{"formula": "Ba4SnP4", "sg": "P42/nmc", "xc": "r²SCAN+rVV10", "rms displacement at 298 K (Ba, c) [Å]": 0.127, "rms displacement at 298 K (Ba, perpendicular to c) [Å]": 0.113, "rms displacement at 298 K (Sn, c) [Å]": 0.092, "rms displacement at 298 K (Sn, perpendicular to c) [Å]": 0.102, "rms displacement at 298 K (P, c) [Å]": 0.129, "rms displacement at 298 K (P, perpendicular to c) [Å]": 0.112}
{"formula": "Zn3BeS4", "sg": "R3m", "xc": "r²SCAN", "refractive indices for light polarised (across c)": 2.296, "refractive indices for light polarised (along c)": 2.313}
{"formula": "Ag2SiSe3", "sg": "P21/c", "case": "holes", "xc": "r²SCAN + spin-orbit coupling", "remark": "The undoped crystal's own electrons and holes change the coefficient by 10 μV/K or more up to 10¹⁸ per cm³ at 900 K, and the second set's often at heavier doping and lower temperature too. Those values hang on the gap, and on giving electrons and holes the same relaxation time. r2SCAN usually makes a gap too narrow. HSE06 gives these bands a gap of 1.68 eV", "Seebeck coefficient at 900 K (doping 1e+18 per cm³) [μV/K]": 657, "Seebeck coefficient at 900 K (doping 1e+19 per cm³) [μV/K]": 536, "Seebeck coefficient at 900 K (doping 1e+20 per cm³) [μV/K]": 340, "Seebeck coefficient at 900 K (doping 1e+21 per cm³) [μV/K]": 147}
{"formula": "LiB13C2", "sg": "Imma", "case": "electrons", "xc": "r²SCAN + spin-orbit coupling", "highest power factor over relaxation time (300 K) [×10¹⁰ W/(m K² s)]": 11, "highest power factor over relaxation time (600 K) [×10¹⁰ W/(m K² s)]": 32, "highest power factor over relaxation time (900 K) [×10¹⁰ W/(m K² s)]": 55}
{"formula": "Ca2ZnBiN", "sg": "P4/mmm", "case": "calculated at 300 K", "xc": "r²SCAN", "remark": "metallic, and in good metals electrons carry most of the heat; the lattice part leaves out scattering by electrons, so may be too high", "lattice thermal conductivity (a) [W/(m K)]": 3.8, "lattice thermal conductivity (b) [W/(m K)]": 3.8, "lattice thermal conductivity (c) [W/(m K)]": 5.0}
{"formula": "silver nitrite", "sg": "Imm2", "xc": "r²SCAN and r²SCAN+rVV10", "electronic permittivity": 4.15, "refractive index": 2.04, "birefringence": 0.512, "reflectance below the gap": 0.117, "electronic polarisability [Å³ per formula unit]": 6.26, "highest polar longitudinal frequency [cm-1]": 1350}
{"formula": "K3Tb(PO4)2", "sg": "P21/m", "xc": "r²SCAN", "remark": "4f levels left out", "calculated band gap [eV]": 5.92}
{"formula": "SrCaLaBiO6", "sg": "Pc", "xc": "HSE06", "electronic permittivity": 3.92, "refractive index": 1.98, "birefringence": 0.032, "reflectance below the gap": 0.108, "electronic polarisability [Å³ per formula unit]": 17.6}
{"formula": "Mg2(BO3)F", "sg": "Pnma", "case": "calculated at 300 K", "xc": "r²SCAN", "lattice thermal conductivity within one 100 nm grain (a) [W/(m K)]": 6.1, "lattice thermal conductivity within one 100 nm grain (b) [W/(m K)]": 10, "lattice thermal conductivity within one 100 nm grain (c) [W/(m K)]": 5.4}
{"formula": "Ta2Sb2S7", "sg": "Imm2", "case": "calculated at 600 K", "xc": "r²SCAN+rVV10", "lattice thermal conductivity (a) [W/(m K)]": 2.9, "lattice thermal conductivity (b) [W/(m K)]": 1.0, "lattice thermal conductivity (c) [W/(m K)]": 0.45}
{"formula": "RbSF5", "sg": "Pnma", "xc": "r²SCAN", "electron Frohlich coupling": 8.06, "hole Frohlich coupling": 21.7, "mean longitudinal polar phonon [meV]": 39}
{"formula": "Li3VO4·6H2O", "sg": "R3", "case": "holes", "xc": "HSE06 + spin-orbit coupling", "remark": "The holes are so heavy that they may hop rather than move in bands, which the calculation assumes", "Seebeck coefficient at 300 K (doping 1e+18 per cm³) [μV/K]": 833, "Seebeck coefficient at 300 K (doping 1e+19 per cm³) [μV/K]": 635, "Seebeck coefficient at 300 K (doping 1e+20 per cm³) [μV/K]": 436, "Seebeck coefficient at 300 K (doping 1e+21 per cm³) [μV/K]": 238}
{"formula": "AgRhGeS4", "sg": "Imma", "xc": "r²SCAN", "highest mode slope [cm-1/GPa]": 5.7, "highest mode Gruneisen parameter": 1.34, "least Gruneisen parameter of modes from 50 cm-1": -0.1, "bulk modulus [GPa]": 96}
{"formula": "Rb2CaCd2O4", "sg": "C2/m", "xc": "r²SCAN", "mean phonon frequency (Rb) [cm-1]": 91, "mean phonon frequency (Ca) [cm-1]": 202, "mean phonon frequency (Cd) [cm-1]": 129, "mean phonon frequency (O) [cm-1]": 333}
{"formula": "Rb2Si2O5", "sg": "C2/c", "xc": "r²SCAN", "remark": "has imaginary modes", "most imaginary phonon frequency [cm-1]": -36, "highest phonon frequency [cm-1]": 1178, "highest longitudinal phonon frequency at gamma [cm-1]": 1178}
{"formula": "Bi2CoPdO6", "sg": "P21/c", "xc": "r²SCAN+U", "magnetic moment [μB per atom]": 0.00}